Relaxed structures from a DFT study of Cl on C's site at the C core of the basal 90° Shockley partial in SiC (P63mc)

They can include metastable forms and reference structures, such as a clean host or a free molecule. Learned potentials proposed many of the starting structures, and made any amorphous part.

The defect in the dipole's cell (C447ClSi448, net moment 1 μB), relaxed in r2SCAN:
896
Lattice="19.5527 -20.1928 -1.5565 17.7566 20.1928 1.5522 0 0 12.3107" pbc="T T T"
Si 8.842 -2.334 -0.06
C 17.572 -17.964 -0.021
Si 19.362 -17.339 -0.017
C 19.453 -15.447 -0.016
Si 15.938 -14.791 -0.014
Si 21.242 -14.822 -0.016
C 15.971 -12.901 -0.013
C 21.284 -12.922 -0.016
Si 14.207 -12.269 -0.012
Si 19.513 -12.286 -0.014
Si 24.86 -12.318 -0.021
C 14.205 -10.396 -0.012
C 19.522 -10.395 -0.013
C 24.868 -10.406 -0.015
Si 12.43 -9.782 -0.01
Si 17.743 -9.762 -0.012
Si 23.087 -9.76 -0.014
Si 28.434 -9.767 -0.015
C 12.411 -7.908 -0.012
C 17.721 -7.87 -0.012
C 23.077 -7.849 -0.012
C 28.44 -7.837 -0.01
Si 8.888 -7.354 -0.02
Si 14.169 -7.268 -0.012
Si 19.491 -7.24 -0.012
Si 24.858 -7.203 -0.01
Si 30.231 -7.209 -0.018
C 8.888 -5.505 -0.032
C 14.124 -5.389 -0.01
C 19.438 -5.351 -0.011
C 24.829 -5.29 -0.006
C 30.255 -5.291 -0.023
Si 5.387 -4.867 0.013
Si 10.629 -4.824 -0.02
Si 15.871 -4.738 -0.01
Si 21.203 -4.708 -0.012
Si 32.073 -4.691 -0.014
Si 26.617 -4.622 0.029
C 5.469 -2.965 0.017
C 10.588 -2.962 -0.026
C 15.769 -2.848 -0.007
C 21.09 -2.812 -0.015
C 32.154 -2.785 -0.02
Si 3.774 -2.248 0.017
Si 13.978 -2.234 -0.005
Si 19.271 -2.197 -0.01
Si 24.644 -2.118 0.008
Si 30.367 -2.108 -0.032
C 13.777 -0.349 0.009
C 19.069 -0.311 -0.008
C 35.998 -0.305 -0.012
C 26.564 -2.687 0.088
C 4.083 -0.353 0.076
Si 5.946 0.274 0.368
Si 27.171 0.538 0.367
Si 9.29 0.192 1.353
Si 25.082 0.534 1.399
C 20.22 -17.98 1.521
Si 22.029 -17.358 1.525
C 22.119 -15.465 1.522
C 16.806 -15.43 1.524
Si 23.922 -14.851 1.519
Si 18.584 -14.806 1.523
C 13.328 -12.879 1.527
C 18.624 -12.911 1.524
C 23.957 -12.943 1.519
Si 16.857 -12.277 1.525
Si 22.181 -12.297 1.523
C 11.551 -10.407 1.528
C 16.86 -10.394 1.525
C 22.193 -10.397 1.525
C 27.54 -10.416 1.523
Si 9.775 -9.805 1.529
Si 15.084 -9.768 1.526
Si 20.41 -9.762 1.526
Si 25.762 -9.761 1.524
C 9.765 -7.941 1.524
C 15.062 -7.885 1.525
C 20.392 -7.863 1.527
C 25.762 -7.838 1.528
Si 11.524 -7.304 1.526
Si 16.824 -7.25 1.527
Si 22.168 -7.228 1.527
Si 27.547 -7.193 1.533
C 6.242 -5.484 1.538
C 11.494 -5.435 1.525
C 16.771 -5.366 1.528
C 22.12 -5.334 1.528
C 27.555 -5.272 1.545
Si 8.016 -4.904 1.5
Si 13.232 -4.766 1.527
Si 18.526 -4.724 1.527
Si 23.893 -4.679 1.531
Si 29.38 -4.659 1.53
C 8.03 -3.079 1.458
C 2.871 -2.878 1.54
C 13.144 -2.876 1.532
C 18.413 -2.831 1.528
C 23.779 -2.784 1.532
C 29.45 -2.761 1.53
Si 11.362 -2.274 1.52
Si 16.608 -2.211 1.533
Si 21.943 -2.177 1.528
Si 33.105 -2.174 1.522
C 1.328 -0.321 1.538
C 16.397 -0.326 1.546
C 21.702 -0.294 1.525
C 33.346 -0.281 1.494
Si 19.905 0.328 1.533
Si 35.143 0.338 1.514
Si 29.92 0.395 1.521
C 8.98 2.099 1.495
C 3.354 2.189 1.542
C 14.399 2.185 1.547
C 19.736 2.221 1.536
C 24.916 2.386 1.548
Si 10.767 2.757 1.531
Si 16.168 2.824 1.541
Si 21.477 2.864 1.535
Si 31.855 2.896 1.541
C 5.259 4.687 1.532
C 10.7 4.662 1.535
C 16.08 4.716 1.539
C 21.404 4.749 1.542
C 31.921 4.782 1.541
Si 7.075 5.29 1.512
Si 12.482 5.319 1.537
Si 17.848 5.356 1.54
Si 23.153 5.403 1.549
Si 28.429 5.46 1.547
C 7.084 7.216 1.528
C 12.451 7.23 1.538
C 17.804 7.251 1.542
C 23.123 7.282 1.547
C 28.429 7.325 1.543
Si 10.66 7.852 1.539
Si 16.019 7.871 1.542
Si 21.345 7.884 1.543
Si 26.654 7.917 1.549
C 10.66 9.77 1.542
C 16.008 9.766 1.543
C 21.328 9.762 1.542
C 26.646 9.779 1.542
Si 14.23 10.403 1.544
Si 19.556 10.39 1.543
Si 24.869 10.381 1.542
C 14.248 12.309 1.546
C 19.564 12.281 1.544
C 24.865 12.251 1.54
Si 16.035 12.928 1.545
Si 21.337 12.883 1.545
C 16.087 14.822 1.547
C 21.371 14.766 1.547
Si 17.88 15.446 1.548
Si 16.242 17.993 1.548
Si 6.355 -2.395 1.583
Si 27.658 -2.095 1.605
C 11.116 -0.393 1.564
Si 3.132 0.299 1.564
Si 14.569 0.291 1.564
C 30.082 2.289 1.556
Si 5.188 2.795 1.553
Si 26.665 2.992 1.599
C 26.669 4.848 1.572
C 17.992 17.342 1.551
C 28.153 -0.24 1.736
C 6.712 -0.562 1.881
C 8.226 -0.547 2.64
Si 8.782 -2.369 2.974
Si 24.685 -2.122 3.04
C 24.418 -0.239 2.996
C 30.813 -0.25 3.011
Si 22.563 0.359 3.043
Si 32.553 0.362 3.047
Si 7.947 2.717 3.011
C 7.957 4.637 3.045
C 17.568 -17.964 3.06
Si 19.359 -17.34 3.061
C 19.452 -15.448 3.063
Si 15.95 -14.779 3.064
Si 21.241 -14.822 3.062
C 15.978 -12.894 3.065
C 21.284 -12.921 3.063
Si 14.209 -12.271 3.067
Si 19.512 -12.287 3.064
Si 24.859 -12.317 3.059
C 14.207 -10.398 3.066
C 19.521 -10.396 3.065
C 24.868 -10.405 3.063
Si 12.432 -9.785 3.064
Si 17.742 -9.764 3.065
Si 23.086 -9.76 3.064
Si 28.433 -9.767 3.065
C 12.414 -7.914 3.059
C 17.72 -7.872 3.065
C 23.077 -7.849 3.066
C 28.44 -7.837 3.073
Si 8.883 -7.346 3.063
Si 14.171 -7.273 3.062
Si 19.49 -7.241 3.065
Si 24.859 -7.204 3.067
Si 30.231 -7.21 3.074
C 8.874 -5.492 3.051
C 14.127 -5.396 3.06
C 19.436 -5.352 3.066
C 24.832 -5.294 3.067
C 30.257 -5.292 3.082
Si 5.39 -4.837 3.084
Si 10.61 -4.82 3.058
Si 15.87 -4.739 3.066
Si 21.201 -4.71 3.066
Si 32.08 -4.699 3.072
Si 26.621 -4.625 3.073
C 5.456 -2.962 3.099
C 10.557 -2.927 3.064
C 15.764 -2.847 3.068
C 21.084 -2.817 3.065
C 32.174 -2.804 3.075
C 26.572 -2.691 3.076
Si 3.754 -2.258 3.089
Si 13.968 -2.238 3.075
Si 19.267 -2.198 3.066
Si 30.405 -2.113 3.067
C 3.924 -0.356 3.108
C 13.699 -0.357 3.122
C 19.057 -0.314 3.062
C 35.974 -0.303 3.061
Si 0.468 0.322 3.074
Si 17.258 0.313 3.07
C 6.054 2.125 3.079
C 11.675 2.126 3.093
C 17.085 2.207 3.073
C 22.363 2.246 3.076
C 32.707 2.256 3.073
C 27.528 2.378 3.146
Si 13.465 2.784 3.086
Si 18.837 2.844 3.072
Si 24.077 2.929 3.098
Si 34.48 2.873 3.071
Si 29.277 3 3.091
C 13.387 4.684 3.078
C 18.751 4.731 3.077
C 24.037 4.801 3.099
C 29.302 4.853 3.081
Si 9.766 5.275 3.069
Si 15.166 5.336 3.079
Si 20.508 5.373 3.08
Si 25.788 5.445 3.106
Si 31.072 5.44 3.08
C 9.762 7.205 3.076
C 15.128 7.24 3.08
C 20.468 7.261 3.082
C 25.774 7.312 3.092
Si 7.982 7.854 3.073
Si 13.338 7.86 3.08
Si 18.688 7.876 3.08
Si 23.998 7.902 3.086
Si 29.313 7.922 3.083
C 13.333 9.767 3.082
C 18.672 9.763 3.081
C 23.984 9.768 3.082
Si 11.553 10.416 3.081
Si 16.898 10.397 3.082
Si 22.209 10.382 3.083
C 11.565 12.341 3.084
C 16.913 12.296 3.083
C 22.209 12.259 3.083
Si 23.984 12.847 3.085
Si 13.362 12.949 3.083
Si 18.692 12.912 3.084
C 13.404 14.85 3.083
C 18.741 14.803 3.086
Si 20.522 15.417 3.09
Si 15.211 15.465 3.084
C 15.315 17.363 3.083
Si 18.893 17.974 3.09
Si 5.709 0.237 3.208
Si 11.81 0.226 3.161
Si 27.874 0.565 3.44
Si 8.284 0.201 4.401
Si 29.966 0.541 4.47
C 8.784 2.067 4.544
C 20.219 -17.98 4.601
Si 22.025 -17.357 4.601
C 22.118 -15.464 4.602
C 16.805 -15.433 4.603
Si 18.584 -14.809 4.604
Si 23.919 -14.846 4.598
C 13.325 -12.886 4.606
C 18.624 -12.913 4.604
C 23.955 -12.94 4.599
Si 16.858 -12.278 4.605
Si 22.18 -12.296 4.602
C 11.552 -10.406 4.604
C 16.861 -10.395 4.605
C 22.192 -10.397 4.603
C 27.539 -10.418 4.602
Si 9.775 -9.807 4.606
Si 15.085 -9.769 4.604
Si 20.41 -9.761 4.604
Si 25.762 -9.761 4.604
C 9.765 -7.944 4.599
C 15.062 -7.885 4.602
C 20.394 -7.861 4.604
C 25.76 -7.836 4.607
Si 11.528 -7.315 4.594
Si 16.824 -7.252 4.603
Si 22.171 -7.226 4.605
Si 27.543 -7.184 4.612
C 6.247 -5.475 4.609
C 11.502 -5.452 4.588
C 16.772 -5.368 4.603
C 22.127 -5.328 4.605
C 27.532 -5.248 4.624
Si 8.01 -4.871 4.585
Si 13.244 -4.788 4.603
Si 18.527 -4.725 4.604
Si 23.904 -4.672 4.604
Si 29.335 -4.608 4.607
C 8.033 -3.014 4.556
C 2.854 -2.877 4.618
C 13.173 -2.908 4.608
C 18.416 -2.833 4.604
C 23.813 -2.769 4.595
C 29.333 -2.633 4.603
Si 11.399 -2.356 4.632
Si 6.344 -2.308 4.633
Si 16.615 -2.213 4.605
Si 21.955 -2.175 4.596
Si 33.115 -2.175 4.605
C 1.293 -0.32 4.616
C 16.423 -0.327 4.606
C 21.705 -0.294 4.571
C 33.347 -0.282 4.602
Si 3.089 0.301 4.635
Si 14.612 0.291 4.614
Si 19.907 0.327 4.589
Si 35.14 0.337 4.608
Si 25.123 0.385 4.596
C 3.341 2.192 4.62
C 14.416 2.185 4.611
C 19.733 2.22 4.608
C 24.963 2.284 4.63
C 30.141 2.392 4.619
Si 10.689 2.677 4.607
Si 5.18 2.795 4.625
Si 16.176 2.827 4.611
Si 21.472 2.864 4.612
Si 31.89 2.939 4.615
C 10.659 4.615 4.612
C 5.25 4.693 4.614
C 16.083 4.717 4.615
C 21.402 4.75 4.618
C 26.667 4.834 4.648
C 31.942 4.811 4.617
Si 7.067 5.286 4.602
Si 12.459 5.294 4.614
Si 17.85 5.357 4.616
Si 23.147 5.415 4.625
Si 28.429 5.449 4.63
C 7.083 7.215 4.611
C 12.44 7.215 4.616
C 17.805 7.252 4.619
C 23.119 7.289 4.624
C 28.429 7.317 4.623
Si 10.655 7.85 4.615
Si 16.019 7.87 4.618
Si 21.343 7.887 4.621
Si 26.655 7.914 4.628
C 10.658 9.769 4.619
C 16.008 9.765 4.619
C 21.327 9.763 4.621
C 26.646 9.774 4.621
Si 14.229 10.403 4.62
Si 19.556 10.392 4.621
Si 24.87 10.378 4.622
C 24.866 12.245 4.621
C 14.247 12.31 4.621
C 19.564 12.281 4.622
Si 16.034 12.928 4.622
Si 21.338 12.887 4.623
C 16.084 14.822 4.623
C 21.371 14.767 4.626
Si 17.876 15.446 4.624
C 17.983 17.344 4.624
Si 16.234 17.993 4.622
Si 27.379 -2.067 4.671
C 6.516 -0.413 4.713
Si 26.672 2.973 4.673
C 11.002 -0.529 4.828
C 26.896 -0.234 4.797
C 9.453 -0.563 5.593
Si 8.965 -2.38 6.021
C 17.574 -17.965 6.139
Si 19.364 -17.342 6.143
C 19.455 -15.45 6.143
Si 15.939 -14.792 6.142
Si 21.244 -14.825 6.144
C 15.972 -12.903 6.142
C 21.285 -12.924 6.143
Si 14.208 -12.271 6.143
Si 19.514 -12.287 6.142
Si 24.86 -12.322 6.141
C 14.207 -10.398 6.143
C 19.522 -10.396 6.142
C 24.868 -10.408 6.142
Si 12.432 -9.786 6.142
Si 17.743 -9.763 6.143
Si 23.087 -9.761 6.143
Si 28.434 -9.767 6.141
C 12.414 -7.915 6.138
C 17.721 -7.871 6.143
C 23.077 -7.85 6.144
C 28.44 -7.837 6.146
Si 8.882 -7.347 6.135
Si 14.172 -7.276 6.142
Si 19.49 -7.241 6.143
Si 24.858 -7.203 6.146
Si 30.231 -7.209 6.137
C 8.883 -5.495 6.12
C 14.132 -5.4 6.143
C 19.438 -5.351 6.143
C 24.829 -5.291 6.15
C 30.256 -5.291 6.133
Si 10.644 -4.881 6.147
Si 5.392 -4.817 6.136
Si 15.876 -4.744 6.143
Si 21.204 -4.708 6.142
Si 32.074 -4.691 6.142
C 5.455 -2.943 6.142
C 15.782 -2.854 6.145
C 21.092 -2.813 6.138
C 32.155 -2.785 6.136
Si 13.997 -2.246 6.146
Si 19.274 -2.198 6.14
Si 30.368 -2.109 6.124
C 19.078 -0.313 6.138
C 24.238 -0.264 6.1
C 35.982 -0.305 6.143
C 30.635 -0.216 6.077
Si 17.272 0.313 6.143
Si 22.496 0.349 6.123
Si 32.487 0.372 6.121
C 11.709 2.125 6.132
C 17.089 2.207 6.148
C 22.353 2.245 6.147
Si 7.944 2.693 6.125
Si 13.483 2.798 6.141
Si 18.84 2.842 6.15
C 7.96 4.625 6.143
Si 9.764 5.273 6.149
Si 26.617 -4.622 6.184
C 10.649 -3.053 6.159
C 26.564 -2.687 6.244
Si 3.752 -2.239 6.152
Si 24.644 -2.119 6.164
C 13.816 -0.358 6.15
C 3.914 -0.343 6.16
Si 12.013 0.232 6.187
Si 0.459 0.322 6.154
Si 5.759 0.251 6.208
C 6.057 2.147 6.168
C 32.696 2.257 6.152
C 27.517 2.354 6.224
Si 24.071 2.933 6.151
Si 29.269 2.948 6.173
Si 34.477 2.869 6.154
C 13.394 4.692 6.15
C 18.753 4.73 6.154
C 24.034 4.802 6.157
C 29.296 4.822 6.167
Si 15.171 5.341 6.152
Si 20.51 5.372 6.157
Si 25.787 5.442 6.18
Si 31.065 5.428 6.158
C 9.762 7.204 6.153
C 15.13 7.243 6.156
C 20.469 7.261 6.16
C 25.773 7.309 6.168
Si 7.982 7.852 6.153
Si 13.339 7.859 6.153
Si 18.688 7.877 6.158
Si 23.997 7.9 6.164
Si 29.313 7.924 6.159
C 13.335 9.765 6.156
C 18.672 9.764 6.159
C 23.984 9.766 6.161
Si 11.555 10.411 6.158
Si 16.898 10.398 6.158
Si 22.211 10.384 6.16
C 11.571 12.329 6.162
C 16.912 12.296 6.161
C 22.212 12.263 6.16
Si 13.364 12.946 6.162
Si 18.691 12.913 6.161
Si 23.988 12.856 6.159
C 13.409 14.846 6.165
C 18.737 14.803 6.163
Si 20.519 15.421 6.164
Si 15.213 15.464 6.163
C 15.321 17.362 6.164
Si 18.881 17.976 6.167
Si 27.171 0.537 6.523
Si 9.426 0.169 7.471
Si 8.026 -4.851 7.639
C 8.064 -2.98 7.583
Si 6.356 -2.298 7.649
Si 25.082 0.534 7.555
C 8.984 2.059 7.602
C 20.226 -17.983 7.687
C 22.122 -15.471 7.685
C 16.806 -15.431 7.68
Si 23.925 -14.861 7.685
Si 18.583 -14.807 7.68
C 13.328 -12.879 7.682
C 18.624 -12.911 7.68
C 23.957 -12.95 7.682
Si 16.857 -12.278 7.68
Si 22.182 -12.3 7.681
C 11.552 -10.407 7.684
C 16.861 -10.395 7.681
C 22.193 -10.399 7.681
C 27.541 -10.417 7.68
Si 9.775 -9.807 7.682
Si 15.085 -9.77 7.683
Si 20.41 -9.763 7.682
Si 25.763 -9.762 7.681
C 9.767 -7.944 7.674
C 15.062 -7.886 7.683
C 20.392 -7.864 7.682
C 25.762 -7.838 7.684
Si 11.534 -7.324 7.684
Si 16.825 -7.252 7.682
Si 22.168 -7.229 7.683
Si 27.548 -7.193 7.689
C 6.256 -5.463 7.668
C 11.516 -5.469 7.685
C 16.774 -5.368 7.683
C 22.12 -5.334 7.683
C 27.555 -5.272 7.7
Si 13.248 -4.78 7.683
Si 18.53 -4.726 7.682
Si 23.893 -4.679 7.686
Si 29.38 -4.659 7.686
C 2.86 -2.875 7.691
C 13.185 -2.893 7.688
C 18.423 -2.834 7.681
C 23.779 -2.785 7.687
C 29.45 -2.761 7.686
Si 11.418 -2.303 7.685
Si 16.624 -2.214 7.684
Si 21.943 -2.177 7.683
Si 33.105 -2.174 7.681
C 6.495 -0.488 7.671
C 11.25 -0.412 7.709
C 1.29 -0.321 7.697
C 16.441 -0.328 7.683
C 21.702 -0.295 7.68
C 33.348 -0.281 7.654
Si 3.074 0.299 7.683
Si 14.64 0.294 7.689
Si 19.905 0.327 7.687
Si 35.146 0.336 7.677
Si 29.922 0.395 7.677
C 3.342 2.191 7.7
C 14.418 2.188 7.682
C 19.736 2.22 7.69
C 30.082 2.289 7.711
C 24.915 2.386 7.704
Si 10.78 2.75 7.668
Si 5.177 2.816 7.682
Si 16.179 2.829 7.686
Si 21.477 2.864 7.691
Si 31.856 2.896 7.696
C 5.251 4.7 7.696
C 10.699 4.656 7.683
C 16.086 4.72 7.69
C 21.404 4.749 7.697
C 26.669 4.847 7.728
C 31.922 4.782 7.696
Si 7.074 5.28 7.686
Si 12.483 5.318 7.69
Si 17.852 5.358 7.692
Si 23.153 5.402 7.705
Si 28.429 5.46 7.702
C 7.085 7.211 7.692
C 12.45 7.229 7.694
C 17.806 7.253 7.696
C 23.123 7.281 7.703
C 28.43 7.325 7.698
Si 10.659 7.85 7.692
Si 16.021 7.873 7.694
Si 21.346 7.885 7.699
Si 26.654 7.915 7.705
C 10.659 9.769 7.697
C 16.009 9.767 7.697
C 21.329 9.763 7.699
C 26.646 9.775 7.698
Si 14.23 10.403 7.696
Si 19.557 10.393 7.698
Si 24.87 10.379 7.698
C 24.867 12.246 7.695
C 14.247 12.309 7.7
C 19.566 12.283 7.699
Si 16.033 12.927 7.7
Si 21.34 12.892 7.698
C 16.084 14.822 7.702
C 21.374 14.773 7.699
Si 17.875 15.445 7.702
C 17.981 17.342 7.706
Si 16.235 17.993 7.703
Si 27.658 -2.095 7.76
Si 26.665 2.992 7.755
C 28.153 -0.24 7.891
Si 5.631 0.326 8.948
C 8.851 -0.563 9.049
Si 8.869 -2.378 9.138
C 17.569 -17.963 9.218
Si 19.36 -17.34 9.221
C 19.451 -15.448 9.22
Si 15.949 -14.778 9.219
Si 21.241 -14.824 9.22
C 15.978 -12.894 9.22
C 21.283 -12.924 9.219
Si 14.21 -12.272 9.223
Si 19.512 -12.287 9.22
Si 24.863 -12.323 9.216
C 14.208 -10.399 9.223
C 19.521 -10.396 9.221
C 24.871 -10.409 9.219
Si 12.433 -9.787 9.224
Si 17.742 -9.764 9.221
Si 23.088 -9.762 9.22
Si 28.434 -9.766 9.22
C 12.417 -7.918 9.223
C 17.72 -7.872 9.222
C 23.078 -7.85 9.221
C 28.44 -7.836 9.229
Si 8.886 -7.342 9.206
Si 14.172 -7.272 9.222
Si 19.49 -7.242 9.222
Si 24.859 -7.204 9.222
Si 30.232 -7.209 9.23
C 8.886 -5.484 9.187
C 14.132 -5.395 9.223
C 19.436 -5.353 9.223
C 24.832 -5.294 9.222
C 30.258 -5.292 9.238
Si 5.385 -4.857 9.191
Si 10.64 -4.839 9.212
Si 15.877 -4.741 9.223
Si 21.201 -4.71 9.222
Si 32.08 -4.699 9.228
Si 26.62 -4.624 9.229
C 5.457 -2.971 9.188
C 10.612 -2.977 9.213
C 15.785 -2.851 9.225
C 21.085 -2.818 9.221
C 32.174 -2.804 9.232
C 26.571 -2.691 9.231
Si 3.753 -2.25 9.221
Si 14.001 -2.235 9.227
Si 19.27 -2.199 9.223
Si 24.684 -2.122 9.196
Si 30.405 -2.113 9.223
C 3.913 -0.346 9.235
C 13.826 -0.348 9.23
C 19.061 -0.315 9.221
C 35.984 -0.303 9.231
C 24.416 -0.239 9.152
C 30.813 -0.25 9.168
Si 0.483 0.32 9.249
Si 12.021 0.257 9.232
Si 17.265 0.313 9.228
Si 22.56 0.358 9.199
Si 32.554 0.362 9.205
C 6.081 2.123 9.216
C 11.733 2.155 9.213
C 17.085 2.207 9.228
C 22.361 2.245 9.232
C 32.707 2.256 9.229
Si 8.025 2.631 9.176
Si 2.483 2.827 9.245
Si 13.5 2.808 9.224
Si 18.837 2.844 9.228
Si 34.48 2.873 9.229
Si 29.277 3.001 9.246
C 7.98 4.59 9.207
C 13.407 4.702 9.228
C 18.752 4.732 9.232
C 29.302 4.853 9.237
Si 9.778 5.273 9.223
Si 15.179 5.347 9.231
Si 20.509 5.373 9.235
Si 31.071 5.44 9.235
C 9.764 7.204 9.23
C 15.134 7.248 9.234
C 20.469 7.262 9.237
C 25.773 7.311 9.248
Si 7.984 7.852 9.23
Si 13.344 7.867 9.233
Si 18.689 7.877 9.235
Si 23.997 7.902 9.242
Si 29.313 7.923 9.238
C 13.335 9.771 9.235
C 18.672 9.764 9.236
C 23.985 9.769 9.238
Si 11.554 10.417 9.235
Si 16.898 10.399 9.236
Si 22.212 10.387 9.237
C 11.566 12.341 9.239
C 16.913 12.297 9.238
C 22.215 12.268 9.236
Si 13.362 12.949 9.238
Si 18.692 12.914 9.238
Si 23.992 12.862 9.229
C 13.404 14.85 9.239
C 18.739 14.804 9.24
Si 20.519 15.422 9.235
Si 15.211 15.465 9.241
C 15.315 17.364 9.243
Si 18.882 17.975 9.244
C 27.528 2.378 9.301
Si 24.076 2.929 9.254
C 24.036 4.8 9.255
Si 25.787 5.445 9.262
Si 27.873 0.565 9.595
Si 29.965 0.542 10.625
C 9.766 -7.94 10.749
Si 8.046 -4.905 10.736
C 8.063 -3.05 10.699
Si 6.323 -2.694 10.745
Cl 6.581 -0.46 10.711
C 21.702 -0.294 10.73
Si 9.384 0.173 10.664
C 8.996 2.074 10.714
Si 10.787 2.759 10.749
C 20.226 -17.979 10.756
Si 22.034 -17.36 10.761
C 22.121 -15.468 10.756
C 16.803 -15.432 10.758
Si 23.926 -14.86 10.75
Si 18.582 -14.807 10.759
C 13.324 -12.885 10.761
C 18.623 -12.911 10.759
C 23.957 -12.949 10.752
Si 16.857 -12.277 10.76
Si 22.182 -12.299 10.756
C 11.551 -10.406 10.762
C 16.86 -10.394 10.761
C 22.194 -10.399 10.758
C 27.541 -10.418 10.755
Si 9.776 -9.804 10.759
Si 15.084 -9.767 10.761
Si 20.411 -9.762 10.759
Si 25.763 -9.76 10.758
C 15.062 -7.883 10.762
C 20.394 -7.862 10.76
C 25.761 -7.836 10.762
Si 11.529 -7.309 10.757
Si 16.824 -7.251 10.761
Si 22.171 -7.226 10.76
Si 27.543 -7.183 10.767
C 6.248 -5.457 10.756
C 11.505 -5.445 10.756
C 16.772 -5.367 10.763
C 22.127 -5.328 10.761
C 27.532 -5.248 10.779
Si 13.24 -4.768 10.758
Si 18.528 -4.725 10.762
Si 23.904 -4.672 10.759
Si 29.335 -4.608 10.762
C 2.883 -2.865 10.776
C 13.167 -2.881 10.76
C 18.417 -2.833 10.764
C 23.812 -2.769 10.751
C 29.332 -2.633 10.758
Si 11.392 -2.279 10.754
Si 16.618 -2.212 10.767
Si 21.954 -2.174 10.754
Si 33.117 -2.175 10.762
Si 27.379 -2.066 10.826
C 11.22 -0.391 10.753
C 1.353 -0.32 10.796
C 16.429 -0.326 10.773
C 33.349 -0.282 10.76
Si 3.176 0.3 10.817
Si 14.624 0.296 10.78
Si 19.902 0.327 10.751
Si 35.144 0.338 10.77
Si 25.122 0.385 10.752
C 3.371 2.181 10.789
C 14.418 2.192 10.77
C 19.73 2.22 10.766
C 24.962 2.284 10.785
C 30.14 2.392 10.774
Si 5.21 2.753 10.784
Si 16.179 2.829 10.769
Si 21.47 2.864 10.768
Si 31.889 2.939 10.77
Si 26.671 2.974 10.828
C 5.27 4.66 10.777
C 10.706 4.663 10.762
C 16.087 4.72 10.77
C 21.401 4.75 10.774
C 26.667 4.834 10.803
C 31.941 4.812 10.772
Si 7.086 5.263 10.754
Si 12.489 5.323 10.767
Si 17.852 5.358 10.772
Si 23.146 5.416 10.781
Si 28.429 5.45 10.786
C 7.088 7.201 10.764
C 12.453 7.233 10.771
C 17.807 7.253 10.774
C 23.119 7.29 10.78
C 28.429 7.319 10.779
Si 10.662 7.852 10.769
Si 16.022 7.874 10.773
Si 21.343 7.888 10.776
Si 26.655 7.916 10.783
C 10.66 9.771 10.773
C 16.009 9.768 10.775
C 21.328 9.766 10.776
C 26.646 9.777 10.775
Si 14.231 10.406 10.775
Si 19.555 10.392 10.776
Si 24.87 10.383 10.775
C 14.248 12.312 10.777
C 19.564 12.282 10.777
C 24.867 12.256 10.771
Si 16.035 12.929 10.777
Si 21.337 12.886 10.774
C 16.086 14.824 10.779
C 21.37 14.767 10.774
Si 17.879 15.448 10.781
C 17.989 17.347 10.788
Si 16.238 17.993 10.784
C 26.896 -0.234 10.951
C 8.707 -0.541 12.155
C 30.633 -0.216 12.231
C 24.238 -0.263 12.255
Si 0.484 0.322 12.315
Si 11.963 0.258 12.326
Si 17.256 0.314 12.314
Si 22.496 0.349 12.28
Si 32.484 0.373 12.275
C 6.145 2.103 12.339
C 11.719 2.156 12.305
C 17.082 2.207 12.312
C 22.353 2.245 12.303
C 32.694 2.258 12.307
Si 8.044 2.671 12.273
Si 13.49 2.805 12.309
Si 18.836 2.841 12.309
Si 24.071 2.933 12.307
Si 29.269 2.949 12.329
Si 34.475 2.871 12.309
C 7.986 4.612 12.288
C 13.403 4.701 12.308
C 18.751 4.73 12.312
C 24.034 4.803 12.313
C 29.296 4.822 12.323
Si 9.783 5.282 12.301
Si 15.176 5.344 12.31
Si 20.509 5.372 12.314
Si 25.787 5.443 12.335
Si 31.064 5.429 12.313
C 9.767 7.209 12.308
C 15.134 7.246 12.311
C 20.468 7.261 12.315
C 25.773 7.311 12.324
Si 7.985 7.853 12.303
Si 13.344 7.866 12.311
Si 18.688 7.876 12.314
Si 23.997 7.902 12.319
Si 29.313 7.925 12.316
C 13.337 9.769 12.314
C 18.672 9.763 12.315
C 23.985 9.77 12.315
Si 11.556 10.412 12.314
Si 16.898 10.398 12.315
Si 22.211 10.385 12.315
C 11.572 12.33 12.317
C 16.914 12.298 12.316
C 22.213 12.267 12.314
Si 13.365 12.947 12.318
Si 18.693 12.914 12.316
Si 23.988 12.856 12.312
C 13.41 14.846 12.321
C 18.745 14.806 12.318
Si 20.528 15.422 12.319
Si 15.215 15.464 12.32
C 15.323 17.362 12.322
Si 18.898 17.977 12.329
C 27.517 2.354 12.379
